Simulation summary

## Sr4Ga3Ge (Pmm2)
r2SCAN+SOC results
density of states within about 0.4 eV of the Fermi energy: 0.603 states/eV per atom

## YbBi2O4I (P4/mmm)
PBEsol+D3(BJ) results
density of states within about 0.4 eV of the Fermi energy: 0.596 states/eV per atom

## D019 MoCo3 (P63/mmc), W substituting for Mo, 1 in 6
PBEsol results
density of states within about 0.4 eV of the Fermi energy: 0.894 states/eV per atom
spin polarization near E_F: -1.78 %
net magnetic moment of the simulation cell (spin only): 4.661 μB
largest local spin magnetic moment μ_spin: 0.325 μB

## AuCuIn2Sn4 (P3m1), neutral In-on-Sn antisite (next to 3 Cu), 32-atom cell
r2SCAN results
density of states within about 0.4 eV of the Fermi energy: 0.440 states/eV per atom